formula  symmetry  case  functional  remark  formation energy [eV per atom]  expt.
Ca₃SiO₄Br₂  P-1, triclinic  -  r2SCAN  -  -3.07  -
Ti₃Ga₂N  P4₁32, cubic  -  r²SCAN+SOC  -  -1.02  -
Hf₂Ti₃Si₄  P2₁/c, monoclinic  -  PET-OMat-S (machine-learned potential)  -  -0.87  -
Lu₄Sc₂Zn₅Si  Cm, monoclinic  -  MACE-MPA-0 (machine-learned potential)  -  -0.41  -
ZnCd₅Be₂S₄Te₄  Cm, monoclinic  -  PET-OMAD-S+D3(BJ) (machine-learned potential)  -  -0.49  -
ZrTiSi₄  P-1, triclinic  -  PBEsol  -  -0.68  -
La₂RhNiB₂N₂  P-4m2, tetragonal  -  HSE06  -  -1.12  -
In₂Al₂PAs₃  Cmm2, orthorhombic  -  PBEsol  -  -0.32  -
Sr₃SeTeS  C2/m, monoclinic  -  PET-OMAD-S (machine-learned potential)  -  -1.97  -
Cr2AsPS8  Cm  -  r²SCAN+rVV10  -  -0.61  -
Cd₄AsSe₂I  I-42m, tetragonal  -  HSE06  -  -0.59  -
YZr₂Zn  P4mm, tetragonal  -  r2SCAN  -  -0.12  -
VPt₁₂Pd₃  P4/mmm, tetragonal  -  PET-OMat-S (machine-learned potential)  -  -0.17  -
BaMgAu₂Zn₂  P-3m1, trigonal  -  PET-OMAD-S (machine-learned potential)  -  -0.49  -
Na₂Te₂AsPO₁₀  P1, triclinic  -  PBEsol+D3(BJ)  doubtful: it includes the strain energy of another functional's geometry  -1.64  -
Ag₇InSn₂  C2/m, monoclinic  -  PBEsol  -  -0.02  -
Li3TbBi2  P-3m1  -  r2SCAN  -  -0.84  -
CaPtP  P213  -  r²SCAN+SOC  -  -1.23  -
LiCrBr₄  P2/m, monoclinic  isolated sheet, thickness 1 layer  r²SCAN+rVV10  -  -1.42  -
CsScS₂  P6₃/mmc, hexagonal  -  HSE06  -  -1.90  -
SnHg₃S₄  I-42m, tetragonal  -  PBEsol  -  -0.19  -
cubic CaAuBi  -  -  HSE06  doubtful: it includes the strain energy of another functional's geometry  -0.77  -
Ta₃MoSi₂  Fmm2, orthorhombic  -  LDA  doubtful: it includes the strain energy of another functional's geometry  -0.51  -
Magnéli phase Ti₆O₁₁  -  -  r²SCAN+D3(BJ)  doubtful: it includes the strain energy of another functional's geometry  -3.32  formation enthalpy -5248.1 kJ/mol (298 K)